First-principles data

Task: estimate the DFT (PBE) result for Hg2GaAlS4 in I-4.
Answer: D_calc 5.195 g/cm3, mean nearest-neighbour distance 2.440 Å, a 6.372 Å, lattice constant c 9.858 Å and average of the 4 shortest interatomic distances from the Hg site 2.883 Å

Task: estimate the DFT (PBE) result for HfSn₃S₈ in #115.
Answer: D_calc 4.676 g/cm3, mean nearest-neighbour distance 2.503 Å, a 4.269 Å, lattice constant c 15.41 Å and average of the 4 shortest interatomic distances from the Sn site 2.522 Å

Task: estimate the PBE+D3(BJ) result for Mo₂S₃Te in #164 (P3m1 order with 5% unlike pairs).
Answer: D_calc 6.099 g/cm3, mean nearest-neighbour distance 2.458 Å, a 3.231 Å and lattice constant c 25.04 Å

Q: What does DFT (PBE) give for ScGaN₂ in #33?
A: The D_calc is 4.536 g/cm3, the mean nearest-neighbour distance is 2.002 Å, the a is 5.855 Å, the b-axis lattice constant is 6.829 Å, the lattice constant c is 5.226 Å and the average of the 4 shortest interatomic distances from the Ga site is 1.983 Å.